DFT results

Si-Si bond cleavage in SiH2(OH)-SiF3 (a cluster model of silicon) by F⁻ in aqueous solution, associative attack at 1 molar etchant, with 3 more water molecules included explicitly
functional: ωB97M-V/C-PCM//B3LYP-D4
remark: this method missed its lab check
Gibbs energy of the fourth transition state relative to the separated reactants (Si-O forms and H transfer, 25 °C): -8.1 kJ/mol
ΔG of the product complex vs. separated reactants (25 °C): -77.3 kJ mol⁻¹